r2SCANh gives layered perovskite Sr2Nb2O7 (Cmc21) an E_form of -3.21 eV/atom. r2SCAN+D3 predicts that phenakite-type Li2BeF4 has a lattice constant a of 13.183 Å and a lattice constant c of 8.821 Å. In the lab, Li2BeF4 (R-3) shows a = 13.29, c = 8.91 Å (Be2SiO4 type, single crystal, hexagonal cell, single-crystal X-ray diffraction). r2SCAN0 predicts that hexagonal Laves phase YOs2 has a lattice constant a of 5.228 Å and a lattice constant c of 8.925 Å. In experiments on it, a = 5.307, c = 8.786 Å (MgZn2 type (C14)). rVV10 gives RbCoF3 (Pm-3m) a volume per atom of 14.3 Å^3/atom. rev-vdW-DF2 gives Ta5Ge3 (I4/mcm) a volume per atom of 16.5 Å^3/atom. HSE06 with spin-orbit coupling gives rock-salt NaCl (using the r²SCAN-relaxed structure) a computed Eg^dir of 6.51 eV. In the lab, it shows a band gap of 8.97 eV. GGA-PBEsol gives KGaSnSe4 (potassium gallium tin selenide) (I222) a lattice constant a of 6.410 Å, a unit-cell edge length b of 8.157 Å and a lattice constant c of 8.147 Å. revPBE+D3 predicts that half-Heusler LiCdP has an E_form of -0.48 eV/atom.